DFT results

* Ca2In3Bi3 (Pmmm): r2SCAN+rVV10 hyperbolic spectral bandwidth Δ(ħω) 0.00 eV, mean interband ε″ (800–2500 nm) 62
* Mg₂TiGeN₄ (Pmn2₁, #31): DFT (r2SCAN) me* along a 0.83 mₑ, effective electron mass in the c direction 1.5 mₑ, effective electron mass in the b direction 3.0 mₑ